Calculated properties

crystal & space group & case & experiment & theory & E$_{surf}$ [J/m²] \\
\hline
Al2 O3(11-20) & #160 & film thickness 9.0 Å & Al2 O3 (phase not stated): mean surface energy = 0.905 J/m² (face) & MACE-MPA-0 (machine-learned potential) & 1.38 \\